Calculated properties

the transition state of the gas-phase ligand exchange W(CH3)3F3 + Al(CH3)3 → W(CH3)4F2 + Al(CH3)2F, singlet path, step 2 of 2 by ωB97X-D3(BJ) → Al-F bond distance (bond that forms during the reaction) 1.72 Å, Mayer bond order of the new Al–F bond made by the reaction 0.82